Simulation summary

CoNi7Si8 (010) surface (space group No. 2), Ni-terminated, with Si, Si, Ni, Ni, Si and Ni beneath; DFT-r2SCAN; mean of the two principal surface stresses (tension positive) 2.2 N/m
Hf4C3N (0001) surface (space group No. 166), terminated by a half-occupied layer of N, with Hf beneath; DFT-r2SCAN; mean of the two principal surface stresses (tension positive) -2.4 N/m